Compound & Symmetry & Method & Index of refraction at 589 nm almost perpendicular to the ab-plane & Refractive index at 589 nm in a direction 4° from the a axis & Principal refractive index at 589 nm (4° from b) \\
\hline
C$_{10}$H$_{28}$Cl$_4$N$_4$O$_4$ & P$\bar{1}$, no. 2 & r2SCAN+rVV10 shifted to the HSE06 gap & 1.60 & 1.62 & 1.63 \\